First-principles data

- HgCdSeS in R3m, In replacing Cd (In_Cd), optimal growth conditions for forming the defect: r2SCAN+rVV10 with HSE06 band edges formation energy for EF in the middle of the band gap -0.23 eV
- Gd0.75Lu1.25O3 in Ia-3, disordered solid solution: HSE calculated electronic band gap 5.18 eV
- DyMn2O5 in Pbam, (100) face, top layer 2 O, then Dy, from the bulk band edges: HSE (remark: 4f levels left out) electron affinity χ 3.34 eV
- CuAl0.5Fe0.5S2 in I-42d, random alloy: r²SCAN ΔEf -0.75 eV per atom